Compound & Case & Functional & Remark & Result \\
\hline
Al(C$_2$H$_5$)F$_2$ adsorbate on the Al/Ni-terminated NiAl(110) facet & - & RPBE//rev-vdW-DF2 & the same calculation in rev-vdW-DF2 missed its lab check & adsorption energy (negative if bound) -0.96 eV; formation energy (against Al(s), CH4(g), HF(g) and H2(g)) -1.91 eV \\
BF3 adsorbed on Si(100)-(2×1), with one OH and one H on each dimer, and every OH on the same side of the row & coverage 0.85 per nm², intact & rev-vdW-DF2//r2SCAN+rVV10 & not checked against measurements & adsorption energy (negative if bound) -0.83 eV \\
HNMe2 adsorbed on hydroxylated bixbyite Y2O3(111), with 3.1 bridging OH per nm² & molecularly adsorbed at 0.52 per nm² & r2SCAN+rVV10 & not checked against measurements & adsorption energy (negative if bound) -1.08 eV \\
tBuOH adsorbed on fluorinated α-Al2O3(0001), with 15.3 bridging F per nm² & coverage 0.73 per nm², intact & rev-vdW-DF2//r2SCAN+rVV10 & not checked against measurements & adsorption energy (negative if bound) -0.29 eV \\